1. Cl/TaSi<sub>2</sub>(10-12) (adatom, Si-terminated surface, preadsorbed Ta at 17.7 nm⁻²), surface cell area 1.53 nm²: RPBE//rev-vdW-DF2 (remark: the same calculation in rev-vdW-DF2 missed its lab check on clean surfaces; the surface itself rearranges; an adsorbed state may be short-lived; the layer has a lower arrangement that the search missed) adsorption energy ΔE<sub>ads</sub> (exothermic negative) -4.43 eV